RbSb2Se4 (P-1), Se-site S (S_Se) (site 3 of 4), 1/24 substitution / hybrid DFT (HSE06) / calculated largest energy gap near the Fermi level 1.720 eV / calculated energy gap between occupied and unoccupied states 1.720 eV
LaYb3S6 (P21/m), Cl substituting for S (site 1 of 6), 1 in 24 / DFT (r2SCAN) (remark: doubtful) / substitutional energy -2.1 eV
Sc3Al3WO12 (R3), neutral interstitial O (O_i), supercell size: 38 atoms, reference: pure elements / hybrid DFT (HSE06) (remark: doubtful: it includes the strain energy of another functional's geometry) / ΔEf 3.5 eV
15R-ZnS (R3m), (11-20) surface plane, 3.8 Å thick layer / DFT-PBEsol / surface energy per unit area 0.4 J/m2
NiAuSn4 (P2_1/c), (010) surface plane, 12.7 Å thick layer / DFT-PBEsol / surface energy per unit area 0.5 J/m2
Y3NbRu4 (P4/mmm), neutral Y vacancy (V_Y) (14-fold site), supercell size: 32 atoms / r2SCAN+SOC / density of states within about 0.4 eV of the Fermi energy 0.638 states/eV per atom
ZrIBr2 (Cmcm) / r2SCAN+D3(BJ) / lattice parameter a 11.82 Å / b 7.248 Å / lattice constant c 6.313 Å
NiAuSn3 (P2_1/c), (001) surface plane, 8.4 Å thick layer / N12 (remark: doubtful: it includes the strain energy of another functional's geometry) / surface energy per unit area 0.6 J/m2
LiBa3Ta2O9 (P-3m1), neutral O vacancy (V_O) (next to 1 Li and 1 Ta), supercell size: 30 atoms, reference: pure elements / DFT-PBEsol / ΔEf -0.1 eV
Mg2PdAl (P6_3/mmc) / DFT (r2SCAN) / lattice parameter a 4.387 Å / lattice constant c 8.642 Å / density 4.196 g/cc / ⟨dNN⟩ 2.699 Å / closest atom–atom distance 2.533 Å
CsInBr3 (R-3), (10-10) surface plane, 7.0 Å thick layer / DFT-PBEsol / electron affinity χ 3.7 eV
MgZn3Se3Te (P3m1), (11-20) surface plane, 4.1 Å thick layer / DFT-PBEsol / surface energy per unit area 0.3 J/m2